Computed values

cubic Y<sub>2</sub>O<sub>3</sub>, N-Ge pair (N<sub>O</sub>–Ge<sub>Y</sub>), charge +3, spin 1/2, on the Y site with 6 O at a mean 2.28 Å, about C1 symmetry, nucleus: Y with 6 O at 2.20 to 2.42 Å, 3.27 Å from the atom with the most spin | PBEsol on HSE06 geometries (remark: the isotropic part lacks core polarization) | isotropic part of the ⁸⁹Y hyperfine tensor -7.21 MHz | ⁸⁹Y dipolar hyperfine coupling constant T (A∥ = A<sub>iso</sub> + 2T) -0.99 MHz
Al2 Pt1 (Fm-3m, #225), CaF2-type, tensile loading along [100] at a fixed hydrostatic tensile stress of 2 GPa, remaining stresses relaxed, σ and ε referenced to the hydrostatic state | r²SCAN (remark: past the first instability in r2SCAN) | volumetric strain at a tensile strain of 10% 2.1 % | volumetric strain at a tensile strain of 12.5% 2.5 % | volumetric strain at a tensile strain of 15% 3.0 % | volumetric strain at a tensile strain of 17.5% 3.5 % | volumetric strain at a tensile strain of 20% 4.0 % | volumetric strain at a tensile strain of 22.5% 4.7 %
GaN (wurtzite), Ca content 16.7% and Zr content 16.7% of cation sites, (0001) epitaxial film, -2% biaxial strain, alloy modeled by one Ga<sub>32</sub>Ca<sub>8</sub>Zr<sub>8</sub>N<sub>48</sub> SQS | GGA-PBEsol (remark: not checked against measurements) | a 3.289 Å | unit-cell edge c 5.400 Å
wurtzite GaN (P63mc), Ca on Ga's site, charge 0, spin 1/2, about Cs symmetry, nucleus: Ga with 4 N at 1.94 to 1.96 Å, 3.4 Å from the atom with the most spin, mean of 2 alike | HSE (remark: the isotropic part lacks core polarization) | ⁶⁹Ga A-tensor eigenvalue of least magnitude -4.46 MHz | gallium-69 hyperfine parameter along the principal axis of second-strongest coupling -5.53 MHz | ⁶⁹Ga principal hyperfine coupling constant (largest in magnitude) -6.02 MHz